Simulation summary

r2SCAN meta-GGA predicts that an O atom (bonded to 3 Ga at 1.80 to 2.10 Å) in amorphous-phase Ga2O3 (defect-free, melt-quenched sample 6) (remark: such values missed their lab check; a learned potential made the glass) has a quadrupole coupling C_Q of ¹⁷O of 4.95 MHz and a field-gradient asymmetry η of 0.69.
r2SCAN+rVV10 gives the band of the Si-C stretch of CH3 bonded to two Si (one mode per cell) at the reacting site after the step SiMe3(NMe2) → SiMe3* + NMe2* on β-Si3N4(0001) with no adsorbed species (1.5 nm² surface cell) (remark: the product may have lower forms; less sure, as it couples to atoms that were held) a share of the named motion in the band of 65 %.
r2SCAN+rVV10//rev-vdW-DF2 predicts that SiH4(ads) → SiH3(ads) + H(ads) on WSi2(112) (tetragonal, Si termination, O precoverage 14.5 nm⁻²) (supercell area of 1.24 nm²) (remark: the same calculation in rev-vdW-DF2 missed its lab check on clean surfaces' barriers; the layer has a lower arrangement that the search missed; the barrier may be too high, as the path starts above the reactants' lowest state; the surface itself rearranges; the layer rearranges into a higher form than its reference, and a lower one may exist; may include a further rebuilding of the surface) has an energy of the transition state relative to the gas-phase reactant of 1.88 eV.
ωB97M-V/SMD//B3LYP-D4 predicts that the HF/H3PO4-driven aqueous cleavage of the Si-O bond in the SiO_xN_y model cluster Si(NH2)3-OSiH3 (1 M pre-complexed etchant, +3 explicit H2O, associative route) (remark: this method missed its lab check; probably overstates the barrier, as another protonated group would leave first; a deeper minimum may come first, from which it would be higher) has a Gibbs energy barrier at 25 °C (largest rise from the reactants or any minimum reached first) of 97.3 kJ/mol and a log10 of the Eyring rate per bond in s⁻¹ (25 °C, 1 mol/L of preassociated etchant) of -4.3.
rev-vdW-DF2 gives Ni(iPr-dad)2 adsorbed on Ni/Si-terminated NiSi(111) precovered with 2.6 H per nm² (1.54 nm² cell, iPr-dad: 1,4-diisopropyl-1,4-diazabutadiene) a net Bader charge on the adsorbate of 0.27 e, a work function change on adsorption of -1.30 eV and a highest harmonic wavenumber of the adsorbate of 3096 cm-1.
r2SCAN+rVV10 gives a surface Cu atom (bonded to 12 Cu, and to N of the adsorbate; 1.7 Å below the adsorbate-free surface's top heavy atom) beside adsorbed atomic N on pristine copper (100) substrate (coverage 0.99 × 10¹⁴ cm⁻²) a shortest bond length Cu-Cu of 2.52 Å, a longest bond length Cu-Cu of 2.60 Å and a bond length Cu-N (to the adsorbate) of 2.19 Å.
r2SCAN with HSE06 band edges gives vanadium (V, which isn't a vacancy) on Al's site in luzonite Ga3AlAs4 (P-43m) (an ordered alloy, in the growth that favours it most, with chemical potentials relative to the elements of -0.57 eV for V and -0.49 eV for Al) (remark: not checked against measurements) a formation energy with Fermi level at valence band top (charge +2) of 1.83 eV, a formation energy with Fermi level at valence band top (charge 0) of 1.17 eV, a formation energy with Fermi level at valence band top (charge -1) of 2.65 eV and a formation energy with Fermi level in mid gap of 1.17 eV.
harmonic transition-state theory on rev-vdW-DF2 gives the surface reaction Pt(CH2CHCH2)(ads) + O(ads) → Pt(ads) + CH2CH(CH2)O(ads) on Pt(111) (remark: this method missed its lab check on barriers; the saddle has no imaginary mode on a rigid slab; the saddle is only one stage's, and another may be higher; the barrier may be too low, as DFT didn't follow the whole path; DFT didn't follow the whole path) a log10 of the forward rate constant in s⁻¹ (200 °C, per site at unit coverages) of -10.9, a log10 of the forward rate constant in s⁻¹ (300 °C, per site at unit coverages) of -6.9, a log10 of the forward rate constant in s⁻¹ (400 °C, per site at unit coverages) of -4.1 and a log10 of the backward rate constant in s⁻¹ (300 °C, per site at unit coverages) of -0.7.
HSE06 ΔSCF on r2SCAN+rVV10 geometries gives a C atom (in C6H14N; bonded to H, N and 2 C; one of 2 alike) of the adsorbed product of the step Ge-H* + SiH3(NiPr2) → Ge-NiPr2* + SiH4 on Ge(100)-(2×1):H with H–Ge–Ge–H dimers (coverage 0.78 × 10¹⁴ cm⁻²) (remark: the product may have lower forms) a core-level C 1s binding energy (from the vacuum level of the adsorbate-free surface, calibrated to one measured line) of 290.16 eV.
binary-encounter-Bethe (BEB) theory on G0W0 levels//ωB97X-D3(BJ) gives gaseous La(NH2)2 (name: diamidolanthanum) (remark: not checked against measurements) an electron-impact ionization rate coefficient (Maxwellian electrons, kT = 2 eV) of 4.4e-15 m³/s, an electron-impact ionization rate coefficient (Maxwellian electrons, kT = 3 eV) of 1.5e-14 m³/s, an electron-impact ionization rate coefficient (Maxwellian electrons, kT = 5 eV) of 4.8e-14 m³/s and an electron-impact ionization rate coefficient (Maxwellian electrons, kT = 10 eV) of 1.5e-13 m³/s.
rev-vdW-DF2 predicts that the reaction CHNH2* → CNH2* + H* on Al-terminated D023-ZrAl3(110) has a C-H distance in the transition state (breaking bond) of 1.73 Å, a magnitude of the transition state's imaginary frequency (rigid slab) of 841 cm-1, a net Bader charge on the adsorbate in the transition state of -2.00 e and a zero-point correction to the forward barrier of -0.18 eV.
optB88-vdW//rev-vdW-DF2 gives the elementary step AlI3* → AlI2* + I* on the Al/Ni-terminated NiAl(110) surface precovered by 1.2 iPr-dad nm⁻² (1.64 nm² cell, iPr-dad: 1,4-diisopropyl-1,4-diazabutadiene) (remark: the same calculation in rev-vdW-DF2 missed its lab check on clean surfaces' barriers; an adsorbed state may be short-lived; an earlier saddle may be higher) an activation barrier from the adsorbed reactant of 0.14 eV.
r2SCAN ΔSCF on r2SCAN+rVV10 geometries predicts that an O atom (bonded to H and C, and to Ir of the surface) of intact adsorbed tBuOH on pristine iridium (111) substrate (coverage 0.98 × 10¹⁴ cm⁻²) (remark: its lab check passed, but had no case like this) has a core-level O 1s binding energy (from the Fermi level, calibrated to one measured line) of 532.39 eV.
DFT-LDA gives polar orthorhombic (Pca21) ZrO2 with Y on 6.25% of the cation sites and W on 3.12% of the cation sites (stress-free, one quasi-random Zr29Y2WO64 cell, single domain, axis 1 the long one and 3 along the polarization as counted from fluorite) (remark: not checked against measurements) an elastic constant C11 of 386 GPa, an elastic constant C22 of 382 GPa, an elastic constant C33 of 363 GPa, an elastic constant C23 of 130 GPa, an elastic constant C13 of 125 GPa and an elastic constant C12 of 160 GPa.
rev-vdW-DF2 on r2SCAN+rVV10 geometries predicts that the reaction Si-OH + H2S → Si-SH + H2O of one molecule with one Si-OH bond in OH-containing amorphous SiO2 (OH/Si molar ratio 1/6, cell composition Si36O75H6) (for a representative 1.61 Å bond between the Si under attack (bound to 4 O) and the leaving-group O (bound to 1 H and 1 Si, bond angle 120°)) (remark: the same calculation in r2SCAN+rVV10 missed its lab check on reaction energies; the glass is a bond-switching model) has a reaction energy (from the free gas and the empty glass, with the by-product removed to the gas, negative if favourable) of 0.64 eV.
r2SCAN ΔSCF on r2SCAN+rVV10 geometries predicts that a surface Cu atom (bonded to 2 H and O, and to C of the adsorbate; 0.6 Å below the adsorbate-free surface's top heavy atom) beside reacted AlMe2(OiPr) (split into C4H10AlO (on Cu and O) and CH3 (on O)) on clean Cu2O(111) (coverage 0.81 × 10¹⁴ cm⁻²) (remark: its lab check passed, but had no case like this; another termination may be more stable; the surface is metastable, as it has a lower form; includes a rearrangement of the slab; its calibration, in a metal, may not carry over; other products may be lower; less sure for a transition metal in a compound) has a core-level Cu 2p3/2 binding energy (from the vacuum level of the adsorbate-free surface, calibrated to one measured line) of 938.02 eV.
HSE06 on r2SCAN geometries gives an In atom (with a share of the trapped electrons; neighbours O at 2.05, 2.20 and 2.29 Å; H at 1.79 Å; nearest metal In at 2.85 Å; 1.79 Å from the defect) at an O vacancy with one H 2.9 Å away (charge -1; as H on metal; the missing O was bonded to 3 In; the metals nearest to the vacant site are In at 1.9 Å, In at 1.9 Å, In at 2.0 Å, Zn at 2.9 Å and Ga at 3.5 Å) in amorphous phase of InGaZnO4 (3 K/ps quench) (remark: such values missed their lab check, which had only other elements; a learned potential made the glass; metals trap two of the electrons, and in HSE06 such forms are almost never as stable as charge +1; includes a lasting rearrangement of the glass) a quadrupole coupling C_Q of ¹¹⁵In of 220 MHz and a field-gradient asymmetry η of 0.68.
r2SCAN+rVV10 predicts that a top Al atom (originally bonded to 5 F) carrying 2 tfac (the surface has 2 F fewer; tfac = trifluoroacetylacetonate) on α-AlF3(01-12) at its fivefold site (1.92 nm² cell) (remark: a state may be metastable) has a Bader charge of the Al atom of 2.66 e, a total Bader charge of the ligands of -1.71 e, an outward displacement of the Al atom of 0.32 Å, a length of the Al atom's shortest bond to the surface of 1.77 Å and a number of the Al atom's remaining bonds to the surface of 4.
r2SCAN with a full core hole gives an O atom (neighbours Ga at 1.78 Å (which has 4 O), Ga at 1.86 Å (5 O); 2.41 Å from the defect) at an O vacancy (charge +2; the missing O was bonded to 3 Ga; nearest metals Ga at 1.9 Å, Ga at 2.2 Å, Ga at 2.8 Å, Ga at 3.0 Å and Ga at 3.3 Å) in amorphous In-Ga oxide (In:Ga = 1:5) (remark: such values missed their lab check; a learned potential made the glass; includes a lasting rearrangement of the glass) a shift of the onset of the O K-edge absorption (relative to the same atom without the defect) of -1.18 eV and a shift of the centroid of the O K-edge absorption (relative to the same atom without the defect) of -0.43 eV.
r2SCAN on HSE06 geometries gives the (Ge_Y–N_O) defect complex in bixbyite O3Y2 (charge -1, spin 1/2, on the Y site with 6 O at a mean 2.28 Å, about C1 symmetry, nucleus: O with 1 Ge at 1.95 Å and 3 Y at 2.31 to 2.48 Å, 1.95 Å from the atom with the most spin) (remark: this charge is never the stable one; in a test radical the isotropic part was over 25% off the all-electron value) an isotropic ¹⁷O hyperfine coupling a of -81.4 MHz and an axial ¹⁷O hyperfine coupling b (A∥ = a + 2b) of -15.1 MHz.
r2SCAN on HSE06 geometries gives Mn on Ti's site in tetragonal SrTiO3 (I4/mcm) (charge -1, spin 2, about C1 symmetry, nucleus: Ti with 6 O at 1.83 to 2.04 Å, 3.91 Å from the atom with the most spin) (remark: not checked against measurements; some of the distortion may be the host's own) a quadrupole coupling eQVzz/h of ⁴⁷Ti of -26.7 MHz.
DFT (PBEsol) gives the band of the O-H stretch of hydrogen-bonded OH bonded to two Al (the lower in wavenumber of 2 such; one mode per cell) at the reacting site before the step O-H* + HfCl4 → O-HfCl3* + HCl on amorphous Al2O3 with 7.2 OH per nm² (1.1 nm² cell) (remark: one small patch, and a learned potential made the glass; other bonds also changed, which the equation doesn't show) a mean length of the stretching bonds of 1.004 Å.
transition-state theory on r2SCAN+rVV10 predicts that the reaction Hf-O + H2 → Hf-H + H-O of one molecule with one Hf-O bond in amorphous HfAl2O5 (at one 1.93 Å bond picked for a low transition state, with the attacked Hf bonded to 7 O, and the leaving O to 2 Hf at an angle of 150° to the bond) (remark: not checked against measurements; a learned potential made the glass; may be several orders of magnitude too high; the search is unsure in glasses with a metal; rough, as the saddle's unstable mode wasn't resolved; the attacked bond doesn't fully break; no tunnelling or back reaction) has a log10 of the rate constant in s⁻¹ (once the molecule is beside the bond, 25 °C) of -1.6 and a log10 of the rate per bond in s⁻¹ (in equilibrium with the gas at 1 bar, 25 °C) of -18.9.
HSE06 hybrid DFT gives the (Mg_Hf–W_Hf) defect complex in ordered Hf0.5Zr0.5O2 (Pc) (polar orthorhombic phase, Hf and Zr in alternate (001) planes, charge -1, spin 1/2, about C1 symmetry, nucleus: Zr with 7 O at 2.02 to 2.26 Å, 3.44 Å from the atom with the most spin) (remark: hardly checked against measurements for such a metal; the isotropic part is numerically unsure by about 3 MHz; the isotropic part lacks core polarization) a principal ⁹¹Zr hyperfine value (smallest in size) of -13.3 MHz, a principal ⁹¹Zr hyperfine value (middle in size) of -14.4 MHz and a principal ⁹¹Zr hyperfine value (largest in size) of -15.4 MHz.
DFT (PBEsol) gives monoclinic P21/c ZrO2 co-doped with Y (6.25%) and Mo (3.12%) on the cation sublattice (fully relaxed, single Zr29Y2MoO64 SQS) (remark: not checked against measurements) an energy relative to the polar Pca21 phase of -44.6 meV per formula unit.
r2SCAN meta-GGA predicts that Si3Ge (space group P-4m2) in which N replaces 2.08% of the Ge atoms (2.5×10²⁰ cm⁻³) (long-range-ordered alloy, q = 0 dopant with periodic images, r2SCAN lattice of the undoped host, site point group m, no SOC) (remark: not checked against measurements) has a theoretical band gap of the undoped host of 0.553 eV.
G0W0@ωB97X-D3(BJ)//ωB97X-D3(BJ) predicts that gaseous V(NEtMe)4 (name: tetrakis(ethylmethylamido)vanadium) (remark: not checked against measurements) has a binding energy of occupied level 19 (counted from the highest, with levels of like energy grouped) of 18.8 eV, a binding energy of occupied level 20 (counted from the highest, with levels of like energy grouped) of 21.3 eV, a binding energy of occupied level 21 (counted from the highest, with levels of like energy grouped) of 23.5 eV and a binding energy of occupied level 22 (counted from the highest, with levels of like energy grouped) of 26.7 eV.
r2SCAN meta-GGA predicts that interfacial Sc at coincident Mo(001)/TiN(001) (one impurity atom per 0.79 nm², near-coincidence match of 8:9 surface cells, in-plane rotation 45°, misfit accommodated by straining TiN -0.7% and -0.7%) (remark: not checked against measurements; an idealized interface, with no sites tried inside the TiN) has a segregation energy from a substitutional site in bulk Mo (negative if bound) (most stable site) of -1.35 eV.
r2SCAN meta-GGA gives BaF2 (Fm-3m) (CaF2 prototype, tensile axis ∥ [110], all other σij = 0) (remark: past the first instability in r2SCAN) a lowest phonon frequency (over a small supercell's wavevectors without the translations, negative if imaginary, at 17.5% tensile strain) of -1.41 THz and a lowest phonon frequency (over a small supercell's wavevectors without the translations, negative if imaginary, at 20% tensile strain) of -2.20 THz.
DFT (PBEsol) predicts that Zn+Ge co-substituted AlN in the zinc blende structure (cation site fractions: Zn 8.33%, Ge 8.33%) (fully relaxed, single Al40Zn4Ge4N48 SQS) (remark: not checked against measurements) has a lattice constant a of 4.397 Å.
rev-vdW-DF2 predicts that the band of the Mo-O stretch of O bonded to Mo (the higher in wavenumber of 2 such; one mode per cell) at the reacting site after the step S-H* + MoO2Cl2 → S-MoO2Cl* + HCl on ZnS(110) (B3 structure) with a partially dissociated H2S layer (1:1 with surface Zn, one-third present as SH + H) (1.2 nm² surface cell) (remark: not checked against measurements; the product may have lower forms) has an infrared intensity (per cell, field normal to the surface) of 62 km/mol.
r2SCAN meta-GGA gives an O atom (bonded to 3 In; 3.40 Å from the defect) at an O vacancy with one H 2.8 Å away (charge -1; as H on metal; the missing O was bonded to 2 In and 1 Zn; the metals nearest to the vacant site are In at 1.8 Å, Zn at 1.9 Å, In at 2.5 Å, Zn at 2.7 Å and In at 3.6 Å) in amorphous oxide of In and Zn in the atomic ratio 5:1 (remark: not checked against measurements; a learned potential made the glass; it may ionize in a larger cell; metals trap two of the electrons, and in HSE06 such forms are almost never as stable as charge +1; without the cell's charged background, about 0.2 eV higher per unit of positive charge; with the core hole its sign may differ) an initial-state O 1s binding-energy shift (relative to its element's mean in the defect-free film) of -0.57 eV and an initial-state O 1s binding-energy shift (relative to the same atom without the defect) of -0.08 eV.